First-principles data

Crystal & Symmetry & Case & Method & Remark & E_surf [J m-2] & observed \\
\hline
tetragonal zirconium oxide (ZrO2) & P42/nmc, No. 137 & (100) slab, 10.9 Å thick layer & PBE & doubtful: the cells may differ in a second way, such as a distortion that only some of them made, so their differences needn't come from the stated change & 0.9 & ZrO2 (tetragonal, P42/nmc): mean surface energy = 0.9 J/m² (powder, nanostructure, surface enthalpy, nanocrystalline, area from XRD crystallite size, oxide melt solution calorimetry) \\